We ran PBEsol on Al$_3$AsP$_2$O$_{12}$ (C2) and found that its energy of mixing ΔE$_{mix}$ (reference states: AlAsO$_4$ and AlPO$_4$, both in space group P3121) is 0.954 meV/atom.
We ran HSEsol on Al$_3$As$_2$PO$_{12}$ (C2) (remark: doubtful: it includes the strain energy of another functional's geometry) and found that its energy of mixing ΔE$_{mix}$ (reference states: AlAsO$_4$ and AlPO$_4$, both in space group P3121) is 0.825 meV/atom.